{"compound": "Nb", "space_group": "#229", "system": "interstitial copper", "method": "optB86b-vdW on r²SCAN geometries", "remark": "not checked against measurements", "heat of solution of Cu from bulk copper [eV]": 2.98}
{"compound": "RhAl", "space_group": "#221", "system": "interstitial nitrogen, energetically most favorable site, N supplied by NH₃ precursor, H₂ given off", "method": "r²SCAN+rVV10 on rescaled r²SCAN geometries", "remark": "not checked against measurements", "heat of solution without zero-point correction [eV]": 3.88, "E_sol incl. r2SCAN ZPE [eV]": 3.46}
{"compound": "isolated In atom dissolved in a-SiO₂ (OH:Si = 1:6)", "system": "charge state q = +1, electron chemical potential at midgap, average over the cells' most stable sites", "method": "HSE06 on r²SCAN geometries", "remark": "not checked against measurements; the glass is a bond-switching model", "solution energy referenced to the isolated In atom [eV]": -2.38}
{"compound": "HfO₂ glass", "system": "one He atom, site of lowest insertion energy in one supercell, nearest atom of the unperturbed glass 2.31 Å from its center, tightest contact He–O 2.39 Å", "method": "rev-vdW-DF2 on r²SCAN+rVV10 geometries", "remark": "not checked against measurements; a learned potential made the glass", "gas insertion energy E_ins (w.r.t. the free gas, negative for binding) [eV]": 0.27}